DFT results

formula & functional & result \\
\hline
CH$_{2}$NH/δ-Ni$_{2}$Si(100) (Ni-terminated, axes b < a < c) & rev-vdW-DF2 & shortest bond from adsorbate C to surface Ni 1.99 Å; shortest bond from adsorbate N to surface Si 1.88 Å; shortest bond from adsorbate N to surface Ni 1.99 Å; C-H bond length within the adsorbate 1.09 Å; C-N bond length within the adsorbate 1.39 Å; N-H bond length within the adsorbate 1.03 Å \\
CCHCHCHCH ring adsorbed on Ni(111) & rev-vdW-DF2 & shortest bond from adsorbate C to surface Ni 1.92 Å; longest C-C bond length within the adsorbate 1.47 Å; C-H bond length within the adsorbate 1.09 Å \\